formula & case & method & remark & result \\
\hline
HfSiO$_4$ with an amorphous structure & reaction Si-O + H2O → Si-OH + H-O of one molecule with one Si-O bond, for one 1.65 Å Si–O bond chosen for a low-energy transition state, attacked Si bonded to 4 O, leaving O bonded to 1 Si and 2 Hf at 102° and 127° to that bond & transition-state theory on r2SCAN+rVV10 & not checked against measurements; a learned potential made the glass; other bonds change too; the search is unsure in glasses with a metal; the highest of 2 saddles; includes the molecule's move from another atom, where it may react more easily; rough, as the saddle's unstable mode wasn't resolved; the attacked bond doesn't fully break; a higher saddle may lie on the way; no tunnelling or back reaction & log10(k/s⁻¹) at 400 °C, with the molecule already next to the bond 10.3; log10(k/s⁻¹) at 900 °C, with the molecule already next to the bond 11.4 \\
O migration toward the Al/Ni-terminated (110) face of NiAl from just beneath it & adsorbed oxygen at 10.0 atoms per nm² (7 per cell), only the most loosely bound atom below the surface, moving from its most favorable site between 2.15 and 4.3 Å deep to the most favorable one at most 2.15 Å deep & BEEF-vdW + harmonic transition-state theory on rescaled rev-vdW-DF2 geometries and vibrations & not checked against measurements & log₁₀(k/s⁻¹) at 200 °C 8.1; log₁₀(k/s⁻¹) at 300 °C 9.0; log₁₀(k/s⁻¹) at 400 °C 9.6 \\
the gas-phase reaction Al(dmap)I2 → Al(CH3N(CH2)CH3)I2 + CH3CHO & dmap: 1-dimethylamino-2-propoxide & transition-state theory on ωB97M-V//PBE0-D3(BJ) with Lindemann falloff & this method missed its lab check on main-group rates; the saddle lies below the separated products & log10 of the rate constant in s⁻¹ at 300 °C in 100 Pa of N$_2$ -9.7 \\
near-surface H diffusion into the Si-terminated C54-TiSi$_2$(111) slab & axes a < b < c, the most weakly bound atom of an adsorbed layer of 10.3 H atoms/nm² (7 per cell), with the others left on the surface, from its most stable site on the surface to that up to 2.15 Å deep, no tunneling & BEEF-vdW + harmonic transition-state theory on rescaled rev-vdW-DF2 geometries and vibrations & not checked against measurements; the clean surface is partly reconstructed; the shallow and deep sites lie at nearly one depth; the layer reconstructs the surface, and other reconstructions may be lower & log₁₀(k/s⁻¹) at 200 °C 0.9; log₁₀(k/s⁻¹) at 300 °C 3.1; log₁₀(k/s⁻¹) at 400 °C 4.6 \\
CaMgSi$_2$O$_6$ with an amorphous structure & reaction Mg-O + H2O → Mg-OH + H-O of one molecule with one Mg-O bond, at one 2.01 Å bond picked as typical, with the attacked Mg bonded to 6 O, and the leaving O to 1 Si, 2 Mg and 1 Ca at angles of 100°, 110° and 126° to the bond & transition-state theory on r2SCAN+rVV10 & not checked against measurements; a learned potential made the glass; other bonds change too; the search is unsure in glasses with a metal; includes the molecule's move from another atom, where it may react more easily; the attacked bond doesn't fully break; no tunnelling or back reaction & log10(k/s⁻¹) at 400 °C, with the molecule already next to the bond 5.6; log10(k/s⁻¹) at 900 °C, with the molecule already next to the bond 8.9 \\
inward diffusion of H at the Pd(111) surface & 1.7 H atoms/nm², from its most stable site on the surface to that up to 2.15 Å deep, no tunneling & RPBE + harmonic transition-state theory on rescaled rev-vdW-DF2 geometries and vibrations & - & log₁₀(k/s⁻¹) at 200 °C 9.4; log₁₀(k/s⁻¹) at 300 °C 10.0; log₁₀(k/s⁻¹) at 400 °C 10.5 \\
porous organosilicate glass (SiCOH) with a CH3:Si ratio of 2:3 (Si$_{27}$C$_{18}$O$_{45}$H$_{54}$ model) & reaction Si-O + H2O → Si-OH + H-O of one molecule with one Si-O bond, single reaction site picked for a low TS: breaking bond 1.61 Å, first shell of attacked Si 4 O, first shell of leaving O 2 Si, angle at leaving atom 133° & transition-state theory on r2SCAN+rVV10 & not checked against measurements; the glass is a bond-switching model; may be several orders of magnitude too high; no tunnelling or back reaction & log10(k/s⁻¹) at 25 °C, with the molecule already next to the bond -10.7; decadic logarithm of the rate in s⁻¹, normalised per bond, with the dissolved molecules in equilibrium with 1 bar of gas at 25 °C -11.0 \\
outward diffusion of H at the Nb(110) surface & 1.6 H atoms/nm², from its most stable site up to 2.15 Å deep to that on the surface, no tunneling & r2SCAN+rVV10 + harmonic transition-state theory on rescaled rev-vdW-DF2 geometries and vibrations & - & log₁₀(k/s⁻¹) at 200 °C 11.3; log₁₀(k/s⁻¹) at 300 °C 11.6; log₁₀(k/s⁻¹) at 400 °C 11.9 \\